Calculated properties

YGe (F4̄3m) was studied in vdW-DF3-opt1, where its energy of formation equals 0.09 eV/atom. Within PBEsol, Fe₆PtNi (Fm3̄m) is found to have a net moment of 2.06 μB/atom. Ga₂Al₅Bi₇ (R3m) was studied in r²SCAN, where its energy of formation equals 0.00 eV/atom. SnMo3Se2Te6 (P3m1) was studied in MACE-MPA-0 (machine-learned potential) (remark: doubtful: it includes the strain energy of another functional's geometry), where its energy of formation equals -0.25 eV/atom.